Simulation summary

According to r²SCAN, Au2ZnAgPd4In4 (Cm) (remark: doubtful: the cell and its end members may not have kept one structure) has an energy of mixing from AuAgPd2In2 and AuZnPd2In2 in the P3m1 structure of -1.138 meV/atom.